With r2SCAN meta-GGA, we obtain for CeRu₄Sn₆ (I4̄2m) a lattice parameter a of 6.882 Å, a cell length c of 9.796 Å, a mass per unit volume of 8.996 g/cm³, a mean NN distance of 2.658 Å and a minimum distance between any two atoms of 2.588 Å. Experimentally, it has a = 6.881, c = 9.752 Å (tetragonal).
With r2SCAN meta-GGA, we obtain for a molybdenum substitutional on chromium (9-fold site) in Cr$_{2}$As (P4/nmm, tetragonal) (1 in 16) (remark: doubtful) a lattice parameter a of 3.808 Å, a cell length c of 6.366 Å, an average nearest-neighbor distance at the 9-coordinate dopant site of 2.736 Å and a per-atom volume change ΔV/V$_{0}$ of -0.595 %.
Calculations on a fluorine substitutional on nitrogen (next to 3 Hf and 3 Zr) in ordered Hf$_{0.375}$Zr$_{0.625}$N (R$\bar{3}$m, rhombohedral) (1 in 16) with r2SCAN meta-GGA yield a lattice parameter a of 6.474 Å, a cell length c of 15.88 Å, an average nearest-neighbor distance at the 6-coordinate dopant site of 2.445 Å and a per-atom volume change ΔV/V$_{0}$ of 1.024 %.
With r2SCAN meta-GGA, we obtain for an aluminum substitutional on mercury (site 2 of 2) in Cd$_{4}$Hg$_{2}$Se$_{5}$Te (P3m1, trigonal) (1 in 6) a lattice parameter a of 4.404 Å, a cell length c of 21.41 Å, an average nearest-neighbor distance at the 4-coordinate dopant site of 2.433 Å and a per-atom volume change ΔV/V$_{0}$ of -0.543 %.
Calculations on Ta substituting for Nb in 2H-NbSe2 (P63/mmc) (1 in 8) with rVV10 yield a lattice parameter a of 3.507 Å, a cell length c of 12.97 Å, an average nearest-neighbor distance at the 6-coordinate dopant site of 2.628 Å and a per-atom volume change ΔV/V$_{0}$ of -0.030 %.
Calculations on a lanthanum substitutional on titanium in L12 TiIr$_{3}$ (Pm$\bar{3}$m, cubic) (1 in 8) with r2SCAN meta-GGA yield a lattice parameter a of 3.894 Å, an average nearest-neighbor distance at the 12-coordinate dopant site of 2.867 Å and a per-atom volume change ΔV/V$_{0}$ of 2.837 %.
With DFT (PBEsol), we obtain for KNiIrCl$_{6}$ (P312, trigonal) a lattice parameter a of 6.102 Å and a cell length c of 7.013 Å.
With r2SCAN meta-GGA, we obtain for a germanium substitutional on aluminum in SrTiPt$_{2}$Al (I$\bar{4}$m2, tetragonal) (1 in 5) a lattice parameter a of 4.193 Å, a cell length c of 11.48 Å, an average nearest-neighbor distance at the 4-coordinate dopant site of 2.617 Å and a per-atom volume change ΔV/V$_{0}$ of -0.319 %.